Formula & Case & Functional & Remark & Infrared intensity (per cell, summed over both in-plane directions) [km/mol] \\
\hline
Si(110) slab with H atoms on the remaining surface sites & band of the symmetric B-H stretch of BH2 bonded to Si (one mode per cell) at the reacting site after the step BH3(g) → BH2* + H* (at two bonded surface atoms (bare Si and bare Si)), computational cell 1.3 nm² in area & PBEsol & not checked against measurements; the product may have lower forms; rough, from few k-points & 38 \\
silylated α-cristobalite SiO$_{2}$(101) (OSiMe3 coverage 2.4 nm⁻², OH coverage 2.4 nm⁻²) & band of the rock of CH3 bonded to Si (mixed with the bend of OH bonded to Si; antisymmetric Si-C stretch of CH3 bonded to Si; the highest in wavenumber of 3 such; 14 modes per cell), computational cell 1.6 nm² in area & PBEsol & not checked against measurements; one of several forms of this termination; rough, from few k-points & 1800 \\